Calculated properties

Na<sub>3</sub>Mo<sub>2</sub>TcSnSbAs [P2<sub>1</sub>/m, no. 11] / a learned potential, on a structure that the potential relaxed and DFT didn't / volume after relaxation with a machine-learning interatomic potential instead of DFT: 22.16 A^3/atom / energy of formation ΔE<sub>f</sub> from a machine-learned interatomic potential at the geometry optimized with that potential rather than DFT: -0.197 eV atom⁻¹ / MLIP energy above competing phases (MLIP-relaxed structure, no DFT relaxation): 141 meV/atom
PbZr2O6 [Pbca] / hybrid DFT (HSE06) / calculated minimum direct band gap: 2.21 eV
TbIrP [I4<sub>1</sub>md, no. 109] / DFT (r2SCAN) / average volume per atom: 19 A^3/atom
InAl<sub>2</sub>As<sub>3</sub> [Cc, no. 9] / r2SCAN+rVV10 / bulk modulus K: 71 GPa
Ti3N2 [Fddd] / DFT (r2SCAN) / E<sub>f</sub>: -1.7 eV atom⁻¹
(010)-oriented Ba<sub>2</sub>Sr<sub>3</sub>CaSi<sub>2</sub>O<sub>10</sub> surface [Pmc2<sub>1</sub>, no. 26] / DFT (r2SCAN) / r²SCAN adsorption energy E<sub>ads</sub> of molecularly adsorbed H<sub>2</sub>: -0.13 eV
magnesium oxide [P6<sub>3</sub>/mmc, no. 194] / DFT (r2SCAN) / E<sub>f</sub>: -2.9 eV atom⁻¹ [observed: MgO (periclase, Fm-3m): formation enthalpy -143.84 kcal/mol]
BiScSn<sub>6</sub>O<sub>16</sub> [C2/m, no. 12] / DFT (r2SCAN) / modulus of elasticity in shear: 89 GPa / modulus of elasticity in tension: 232 GPa
Ca<sub>2</sub>CoMnSi<sub>2</sub>O<sub>10</sub> [P-1, no. 2] / hybrid DFT (HSE06) / calculated electronic band gap: 1.8 eV
Cu2Mo4O13 [P-1] / DFT (r2SCAN) / modulus of elasticity in shear: 18 GPa / modulus of elasticity in tension: 47 GPa
EuPt4Ge12 [Im-3], (100) surface / RPBE / RPBE adsorption energy of H: 0.06 eV / *CH<sub>3</sub> adsorption energy ΔE from RPBE: 0.59 eV / E<sub>ads</sub>(H) − E<sub>ads</sub>(CH<sub>3</sub>) (RPBE): -0.53 eV
Ba4Nb3F23 [Cc] / hybrid DFT (HSE06) / calculated minimum direct band gap: 6.34 eV
PtScO<sub>2</sub> [R-3m, no. 166] / DFT (r2SCAN) / mass per unit volume: 8.78 g/cm3 / energy above the convex hull of competing phases: 175 meV/atom / E<sub>coh</sub>: 6.22 eV atom⁻¹ / Fermi-level density of states: 0.11 per eV per atom
Zn3AsTe2 [Pbca], (010) surface / r2SCAN+rVV10 (remark: perhaps lowered by a distortion) / surface energy γ: 0.5 J/m²
Cs2Rb6K6Si4Te3F24 [R-3m] / DFT (r2SCAN) / mass per unit volume: 3.14 g/cm3 / energy above the convex hull of competing phases: 7 meV/atom / E<sub>coh</sub>: 4.26 eV atom⁻¹
Ba<sub>3</sub>Sn<sub>2</sub>Te<sub>6</sub> [R-3c, no. 167], H in an interstitial position (H<sub>i</sub>) / the study of a defect (r2SCAN, against HSE06's band edges) / defect formation energy at mid-gap under the most favorable growth conditions: 1.27 eV